Simulation summary

- clean β-Si3N4(10-10) slab, S atom (bonded to 2 H, and to Si of the surface) of intact adsorbed H2S, θ = 0.76 nm⁻²: r2SCAN ΔSCF on r2SCAN+rVV10 geometries (remark: not checked against measurements) initial-state part of the S 2p3/2 shift (relative to S bonded to 2 H in gaseous H2S) 3.66 eV
- hexagonal La2O3 with a bare (0001) surface, S atom (in F4S; bonded to 4 F) of reacted SF6 (split into F4S (on La) and 2 × F (on La)), θ = 0.83 nm⁻²: r2SCAN ΔSCF on r2SCAN+rVV10 geometries (remark: not checked against measurements; other products may be lower) initial-state part of the S 2p3/2 shift (relative to S bonded to 6 F in gaseous SF6) -3.63 eV